Simulation summary

With LDA on r2SCAN+rVV10 geometries, we obtain for an orthorhombic (Pca2_1) Hf0.5Zr0.5O2(001) ferroelectric capacitor with Ti-terminated TiN(111) electrodes at zero bias (8 cation planes thick, ordered alloy, rock-salt TiN strained to fit the film, abrupt single-domain model, polarization counted from cubic fluorite, polarized from bottom to top, with one O vacancy between cation planes 7 and 8 from the bottom, on a site that is fourfold in the bulk, one per 79 Å², neutral cell) (remark: not checked against measurements; the film became distorted at an interface) an uncorrected energy cost of creating a vacancy, taking O2 at 0 K as the reference state of 5.97 eV. Calculations on the reaction Si-O + NH3 → Si-NH2 + H-O of one molecule with one Si-O bond in porous OSG (SiCOH) with CH3/Si = 2/3 (Si27C18O45H54 cell) (one site picked for a low-lying TS, d(Si–O) = 1.64 Å, ∠Si–O–Si = 128°, attacked Si bound to 3 O + 1 C, leaving O to 2 Si) with rev-vdW-DF2 on r2SCAN+rVV10 geometries (remark: barely checked against measurements; the glass is a bond-switching model; probably about 0.2 eV too low, to judge by coupled cluster on molecules) yield a transition-state energy relative to the gas-phase molecule and pristine glass of 0.87 eV and an energy barrier relative to the most stable pre-reaction complex at the bond of 0.95 eV. With LAK on r2SCAN geometries, we obtain for an O atom (bonded to 1 In and 2 Zn; 3.60 Å from the defect) at interstitial H (charge +1; as a hydroxyl; nearest metals Zn at 2.5 Å, In at 2.6 Å, Zn at 2.6 Å, Zn at 2.6 Å and Zn at 2.6 Å) in indium zinc oxide (amorphous, 1 In per 3 Zn) (remark: such values missed their lab check; a learned potential made the glass) a ¹⁷O NMR quadrupolar coupling parameter C_Q of 4.52 MHz. With RPBE//rev-vdW-DF2, we obtain for the reaction 12 NiSi2(s) + Ni(Me-amd)2(g) → Si3N4(s) + 13 NiSi(s) + 8 SiC(s) + 9 H2(g) (Me-amd: N,N'-dimethylacetamidinate) (remark: this method missed its lab check, putting depositions too far uphill) a reaction energy without zero-point or thermal corrections of -8.28 eV, a reaction free energy at 200 °C with each gas at 1 bar of -13.36 eV, a reaction free energy at 300 °C with each gas at 1 bar of -14.02 eV and a reaction free energy at 400 °C with each gas at 1 bar of -14.69 eV. With LAK on r2SCAN geometries, we obtain for a Zn atom (bonded to 4 O; 3.34 Å from the defect) at interstitial H (charge -1; as a hydroxyl; nearest metals Ga at 2.5 Å, Zn at 2.5 Å, In at 2.6 Å, In at 2.6 Å and Zn at 3.3 Å) in melt-quenched amorphous InGaZnO4 (quench rate 3 K/ps) (remark: such values missed their lab check; a learned potential made the glass; it may ionize in a larger cell; metals trap two of the electrons, and in HSE06 such forms are almost never as stable as charge +1) a ⁶⁷Zn C_Q of -25.0 MHz. With transition-state theory on PBE0-D3(BJ), we obtain for the gas-phase reaction CdMe2 + H2O → CdMe(OH) + CH4 (remark: not checked against measurements; the barrier from the reactants' complex may be much higher) a log10(k_obs/s⁻¹) under pseudo-first-order conditions, 100 Pa co-reactant, 200 °C of -4.8, a log10(k_obs/s⁻¹) under pseudo-first-order conditions, 100 Pa co-reactant, 300 °C of -3.2 and a log10(k_obs/s⁻¹) under pseudo-first-order conditions, 100 Pa co-reactant, 400 °C of -2.1. With PBEsol + Boltzmann transport with a constant relaxation time, we obtain for Br5C2La4 in Immm (structure optimized with r2SCAN, axes chosen so that c > b > a) (remark: the same calculation in r2SCAN missed its lab check on Hall coefficients for a constant mean free path; without dispersion, so weakly bound layers or chains may lie too far apart; a component's sign depends on the scattering that is assumed; may not be converged; so anisotropic that a polycrystal's value can lie far from the mean; numerically unsure, as it hardly conducts in one direction) an ordinary low-field Hall coefficient RH for B ∥ a at 295 K (negative for electrons) of -66.3 ×10⁻¹⁰ m³/C, an ordinary Hall coefficient for B ∥ b and ωcτ ≪ 1 at 295 K (RH < 0 for electrons) of -20.0 ×10⁻¹⁰ m³/C, a RH (ordinary, B → 0, B ∥ c, T = 295 K, negative if electron-like) of -23.4 ×10⁻¹⁰ m³/C and a directionally averaged low-field Hall coefficient R0 at T = 295 K of -36.6 ×10⁻¹⁰ m³/C. Calculations on an ordered monolayer of the phosphonic acid C6H7O3P (R-PO(OH)2 → RPO3H* + ½ H2, R = phenyl) on bare W(110) (4.72 molecules per nm², 2 per cell) with r2SCAN+rVV10 on rev-vdW-DF2 geometries (remark: not checked against measurements) yield a per-molecule reaction energy ΔEr (from the uncoated surface and gaseous reactant, ΔEr < 0 favorable) of -3.46 eV and a work function of the unfunctionalized surface of 5.02 eV. With ωB97M-V//ωB97X-D3(BJ), we obtain for the gas-phase dissociative electron attachment e⁻ + CFClBr2 → CFClBr + Br⁻ (remark: not checked against measurements) a 0 K thermochemical limit for the reaction of -0.75 eV. With LAK + Boltzmann transport with a constant mean free path, we obtain for Al2CaGa2 in I4/mmm (r²SCAN geometry) (remark: the same calculation in r2SCAN missed its lab check; the mean Hall coefficient's sign depends on the scattering that is assumed; so anisotropic that a polycrystal's value can lie far from the mean) an ordinary low-field Hall coefficient RH for B ∥ a at 295 K (negative for electrons) of 1.34 ×10⁻¹⁰ m³/C, a RH (ordinary, B → 0, B ∥ c, T = 295 K, negative if electron-like) of -2.59 ×10⁻¹⁰ m³/C and a directionally averaged low-field Hall coefficient R0 at T = 295 K of 0.032 ×10⁻¹⁰ m³/C. Calculations on gaseous MoCl6⁺ (doublet, rearranged, cation of: molybdenum hexachloride) with ωB97X-D3(BJ) yield a ZPVE of 0.229 eV, a lowest harmonic frequency of 46 cm⁻¹ and a highest ν_harm of 586 cm⁻¹. With r2SCAN meta-GGA, we obtain for AlN (wurtzite), Zn content 25% and V content 12.5% of cation sites (zero stress, one Al30Zn12V6N48 SQS supercell, best unconstrained minimum-energy path found for switching 48 f.u.) (remark: not checked against measurements) a transition-state energy for polarization switching, relative to the initial polar state of 65.7 meV per formula unit. With r2SCAN+rVV10, we obtain for the band of the wag of NH2 bonded to Hf and Si (mixed with the twist of NH2 bonded to Hf and Si; the higher in wavenumber of 2 such; one mode per cell) at the reacting site after the step N-HfCl3* + NH3 → N-HfCl2(NH2)* + HCl (earlier: HfCl4 binds at N-H and loses Cl as HCl) on (0001) surface of β-Si3N4 bearing 6.0 NH2 and 6.0 NH per square nanometer (1.5 nm² per periodic cell) (remark: such values missed their lab check in r2SCAN+rVV10; the product may have lower forms) a harmonic vibrational frequency of 1017 cm⁻¹. With GGA-PBEsol, we obtain for Hf0.5Zr0.5O2 with the antipolar Pbca structure (coherent with the (001) plane of the polar phase at 0% biaxial strain, in its own most stable orientation, one SQS supercell (Hf16Zr16O64)) (remark: not checked against measurements) a shortest edge length of the pseudo-cubic unit cell of 5.011 Å, an intermediate axis length of the pseudocubic unit cell of 5.034 Å and a longest pseudocubic lattice constant of 5.242 Å. With optB88-vdW//rev-vdW-DF2, we obtain for the reaction MoCp2Cl2* + Al(CH3)2* → MoCp2Cl* + Al(CH3)2Cl* on Mo(110) (remark: the same calculation in rev-vdW-DF2 missed its lab check; only an estimate, as no saddle converged) an activation barrier with respect to the separately adsorbed reactants of 1.09 eV. With r2SCAN meta-GGA, we obtain for Cl impurity at the coincidence interface of (111)-oriented Cu and (0001)-oriented Ru (area per solute 0.72 nm², surface cell ratio 13:12, relative rotation 16.1°, residual Ru strain -2.7% / -2.7%) (remark: this method missed its lab check; an idealized interface, with no sites tried inside the Ru; the conductor would break within itself first) a free-surface minus interface segregation energy per solute atom (Rice-Wang, negative = embrittling), with the solute on the Cu fracture surface of -3.34 eV and a ΔW_sep (solute on the Cu fracture surface) of -0.74 J/m2.